With LDA, we obtain for the (210) surface of ZrNi4Sb2 in P42/mnm (no spin) a surface energy γ of 1.24 J/m².
With r²SCAN, we obtain for L12 Pt₃Ga a shear elastic modulus of 87 GPa and a modulus of elasticity of 234 GPa.
Calculations on NaAcS2 in R-3m with r²SCAN+rVV10, without spin-orbit coupling, over all directions yield an effective mass of electrons of 0.58 m_0.
Calculations on Tl₄MnRu₃O₁₄ in R3̄m with r²SCAN yield a decomposition energy per O₂ released of 1.23 eV per molecule and a first-step weight loss due to O₂ release of 0.7 %.